Computed values

| formula | method | remark | shortest gold-gold distance [Å] |
|---|---|---|---|
| Σ33 (225)[1-10] symmetric tilt grain boundary in fcc Au | r2SCAN meta-GGA | may include another fault beside the boundary; a lower structure may exist; may depend on the cell's size | 2.72 |